{"compound": "a-SiO2 slab with 4.1 surface OH per nm²", "system": "bis(ethylbenzene)molybdenum adsorbed on a full inhibitor layer of acetic acid (bound by AcOH + OH* → C2H3O2* + H2O; 3.4 per nm²), less one molecule per cell,, 1.45 nm² surface unit cell", "method": "optB88-vdW//r2SCAN+rVV10", "remark": "not checked against measurements; a structure isn't fully relaxed; one patch of a glass that a learned potential made; the slab has a lower form", "E_ads of the molecule (negative = bound) [eV]": -0.95}
{"compound": "a-Al2O3 slab with 7.2 surface OH per nm²", "system": "MoF6 adsorbed on a full inhibitor layer of ethanol (bound by EtOH + OH* → C2H5O* + H2O; 5.4 per nm²), less one molecule per cell,, 1.11 nm² surface unit cell", "method": "optB88-vdW//r2SCAN+rVV10", "remark": "not checked against measurements; one patch of a glass that a learned potential made; the slab has a lower form", "E_ads of the molecule (negative = bound) [eV]": -0.97}
{"compound": "Mo(110) (clean surface)", "system": "bis(acetylacetonato)dioxomolybdenum adsorbed on a full inhibitor layer of butanethiol (bound by BuSH → C4H9S* + ½ H2; 5.9 per nm²), less one molecule per cell,, 1.54 nm² surface unit cell", "method": "rev-vdW-DF2//r2SCAN+rVV10", "remark": "not checked against measurements", "E_ads of the molecule (negative = bound) [eV]": -0.67}
{"compound": "bare TiN(100) slab", "system": "WF6 adsorbed on a full inhibitor layer of aniline (bound by aniline → C6H6N* + ½ H2; 4.5 per nm²), 1.78 nm² surface unit cell", "method": "r2SCAN+rVV10", "remark": "not checked against measurements", "E_ads of the molecule (negative = bound) [eV]": -0.57}
{"compound": "Cu(111) (clean surface)", "system": "(diisopropylamino)silane adsorbed on a full inhibitor layer of butanethiol (bound by BuSH → C4H9S* + ½ H2; 6.1 per nm²), 1.48 nm² surface unit cell", "method": "r2SCAN+rVV10", "remark": "not checked against measurements", "E_ads of the molecule (negative = bound) [eV]": -0.36}
{"compound": "H-covered Ru(0001) (1 ML, fcc sites)", "system": "aniline adsorbed, 1.01 nm² surface unit cell", "method": "rev-vdW-DF2//r2SCAN+rVV10", "remark": "not checked against measurements", "E_ads of the molecule (negative = bound) [eV]": -0.68}
{"compound": "bare W(110)", "system": "MoO2Cl2 adsorbed on a full inhibitor layer of (dimethylamino)trimethylsilane (bound by SiMe3(NMe2) → SiC5H14N* + ½ H2; 2.0 per nm²), 1.48 nm² cell", "method": "r2SCAN+rVV10", "remark": "not checked against measurements", "E_ads of the molecule (negative = bound) [eV]": -1.94}
{"compound": "clean C54-TiSi2(001)", "system": "HfCl4 adsorbed on a full inhibitor layer of bis(dimethylamino)dimethylsilane (bound by SiMe2(NMe2)2 → SiC4H12N* + C2H6N*; 1.3 per nm²), 1.57 nm² surface unit cell", "method": "r2SCAN+rVV10", "remark": "not checked against measurements; it binds more strongly between the inhibitors; the slab has a lower form", "E_ads of the molecule (negative = bound) [eV]": -0.46}
{"compound": "non-crystalline Si3N4 with 4.3 surface NH2 and 4.3 surface NH per square nanometer", "system": "Hf(NO3)4 adsorbed on a full inhibitor layer of acetylacetone (enol) (bound by Hacac + NH2* → C5H7O2* + NH3; 3.4 per nm²), 1.16 nm² surface unit cell", "method": "optB88-vdW//r2SCAN+rVV10", "remark": "not checked against measurements; one patch of a glass that a learned potential made; the slab has a lower form", "E_ads of the molecule (negative = bound) [eV]": -1.70}
{"compound": "a-HfO2 slab with 6.7 surface OH per nm²", "system": "pivalic acid adsorbed, 1.19 nm² surface unit cell", "method": "ωB97M-V//r2SCAN+rVV10", "remark": "not checked against measurements; one patch of a glass that a learned potential made", "E_ads of the molecule (negative = bound) [eV]": -1.58}
{"compound": "a-Ta2O5 slab with 4.7 surface OH per nm²", "system": "HfCl4 adsorbed on a full inhibitor layer of trimethoxy(propyl)silane (bound by Si(nPr)(OMe)3 + H* → SiC5H13O2* + CH4O; 1.6 per nm²), 1.27 nm² surface unit cell", "method": "ωB97M-V//r2SCAN+rVV10", "remark": "not checked against measurements; one patch of a glass that a learned potential made; the slab has a lower form", "E_ads of the molecule (negative = bound) [eV]": -1.49}